We ran HSE06, on the structure from r2SCAN, of the electrons alone, at long wavelengths on GaRbO2 (space group I-42d) and found that its refractive index in HSE06 is 1.711 and its birefringence in HSE06 is 0.025. When Tl2SrO2 (space group P-3m1) is calculated with HSE06, on the structure from r2SCAN, of the electrons alone, at long wavelengths, the refractive index in HSE06 is 2.419 and the birefringence in HSE06 is 0.199. We ran HSE06, on the structure from r2SCAN, of the electrons alone, at long wavelengths on Al2MgSe4 (space group R-3m) and found that its refractive index in HSE06 is 2.250 and its birefringence in HSE06 is 0.125. Experimentally, V2O5 (Pmmn) has a refractive index of 2.42. When vanadium pentoxide (space group P4/n) is calculated with HSE06, on the structure from r2SCAN, of the electrons alone, at long wavelengths, the refractive index in HSE06 is 2.211 and the birefringence in HSE06 is 0.417. When potassium lanthanum sulfide (space group R-3m) is calculated with HSE06, on the structure from r2SCAN+rVV10, of the electrons alone, at long wavelengths, the refractive index in HSE06 is 2.063 and the birefringence in HSE06 is 0.240. When CsZnPS4 (space group I-4) is calculated with HSE06, on the structure from r2SCAN+rVV10, of the electrons alone, at long wavelengths, the refractive index in HSE06 is 1.930 and the birefringence in HSE06 is 0.216. We ran HSE06, on the structure from r2SCAN, of the electrons alone on calcium hexafluorosilicate (space group R-3) and found that its refractive index in HSE06 is 1.356 and its birefringence in HSE06 is 0.004. When ScCN2F (space group Pmmm) is calculated with HSE06, on the structure from r2SCAN, of the electrons alone, the refractive index in HSE06 is 1.828 and the birefringence in HSE06 is 0.677. When Cs2NaLuF6 (space group Fm-3m) is calculated with HSE06, on the structure from r2SCAN, of the electrons alone, at long wavelengths, the refractive index in HSE06 is 1.479 and the birefringence in HSE06 is 0.000. When ThZrCN4 (space group R3m) is calculated with HSE06, on the structure from r2SCAN, of the electrons alone, at long wavelengths, the refractive index in HSE06 is 2.310 and the birefringence in HSE06 is 0.300. We ran HSE06, on the structure from r2SCAN, of the electrons alone, at long wavelengths on Ti2ScNaO6 (space group Pc) and found that its refractive index in HSE06 is 2.257 and its birefringence in HSE06 is 0.074. We ran HSE06, on the structure from r2SCAN, of the electrons alone, at long wavelengths on Na13Mg4C8O24Cl5 (space group F23) and found that its refractive index in HSE06 is 1.532 and its birefringence in HSE06 is 0.000. We ran HSE06, on the structure from r2SCAN, of the electrons alone, at long wavelengths on Lu2RbF7 (space group Cmmm) and found that its refractive index in HSE06 is 1.445 and its birefringence in HSE06 is 0.010. We ran HSE06, on the structure from r2SCAN, of the electrons alone, at long wavelengths on Rb3Lu2As3O12 (space group C2) and found that its refractive index in HSE06 is 1.705 and its birefringence in HSE06 is 0.014. When ThO2 (Fm-3m) is measured, the refractive index is 2.2 (thorianite, fluorite type, at 589 nm, natural mineral, index varies). We ran HSE06, on the structure from r2SCAN, of the electrons alone, at long wavelengths on fluorite thorium dioxide and found that its refractive index in HSE06 is 2.065 and its birefringence in HSE06 is 0.000. We ran HSE06, on the structure from vdW-DF3-opt2, of the electrons alone on OsAsP (space group Pmn21) and found that its refractive index in HSE06 is 3.888 and its birefringence in HSE06 is 0.339. When NaLiN2O6 (space group Pc) is calculated with HSE06, on the structure from r2SCAN, of the electrons alone, at long wavelengths, the refractive index in HSE06 is 1.520 and the birefringence in HSE06 is 0.237. We ran HSE06, on the structure from r2SCAN, of the electrons alone, at long wavelengths on Cs2SbF7 (space group Fm-3m) and found that its refractive index in HSE06 is 1.484 and its birefringence in HSE06 is 0.000.